[HSE06+D3] K2ZrO3 (Cmc21): E_compound − E_competing phases = 36 meV atom⁻¹
[HSE06 hybrid DFT] LiGaGe₂N₄ (I4̄2m): computed min. direct gap = 3.47 eV, theoretical density = 5.33 g/cc, E_compound − E_competing phases = 33 meV atom⁻¹
[r2SCAN meta-GGA] Ni9In7Ga2 (P6/mmm): shear modulus of elasticity = 57 GPa, Young modulus = 147 GPa
[DFT (PBEsol)] Au3Hg (Pm-3m), (110) surface: work function φ = 4.85 eV